According to PBEsol, Mg₃Rh₂Au (#65) (lattice fixed to that of Mg₃Rh₂Ni) has a density of electronic states g(E) within roughly 0.2 eV on either side of the Fermi level of 0.217 states/eV per atom, an unscreened plasma energy averaged over polarisation directions of 5.126 eV and a directionally averaged resistivity–mean free path product of 16.32 10⁻¹⁶ Ω m².
According to r2SCAN+rVV10+SOC, SrYAgS₂Se (#63) has an electron effective mass m* of 0.82 m0.
At the PBEsol level, β-MoB (under biaxial strain of +3.6% in the (100) plane, other dimensions fixed) shows a density of electronic states g(E) within roughly 0.2 eV on either side of the Fermi level of 0.497 states/eV per atom, a mean carrier speed at the Fermi energy of 5.495 10⁵ m/s, a strain-induced change in total energy of 58.31 meV atom⁻¹ and a mean in-plane stress (negative in compression) of 23.41 GPa.
At the PBEsol level, MnPd₂PtO₆ (#65) (remark: without LO-TO splitting) shows an ω_max(Γ) of 726 cm⁻¹.
At the HSE06 level, Zr₂Si₃C₅ (#44) shows a theoretical energy gap of 0.0 eV.
At the r²SCAN level, Ti₃Cu₂ (#139) (at 8 GPa) shows a lattice constant a of 3.026 Å, a c of 15.24 Å, a D_calc of 6.440 g/cc, a mean distance to the closest neighbouring atom of 2.577 Å, a shortest Cu nearest-neighbour distance of 2.487 Å and a maximum first-shell Cu–neighbour separation r_max of 3.177 Å.
At the LDA level, Ti4S5Te3 (P3m1) (remark: doubtful: it includes the strain energy of another functional's geometry) shows a heat of formation of -1.2 eV/atom.
At the rMS-RPBEl level, Al₂BP₃ (#44) shows a heat of formation of -0.4 eV/atom.
At the PBEsol level, Ca₃ZnO₄ (#6) shows a heat of formation of -2.5 eV/atom.
According to PBEsol, ordered Ba₁.₅Sr₀.₅Ag₂Te₃ (#8) (remark: without LO-TO splitting) has an ω_max(Γ) of 142 cm⁻¹.
According to WC, TiCrN (#129) has a density of electronic states g(E) within roughly 0.2 eV on either side of the Fermi level of 0.590 states/eV per atom.
At the SCAN level, BaSbSi (#187) (lattice fixed to that of BaGeSi) shows a theoretical energy gap of 0.0 eV.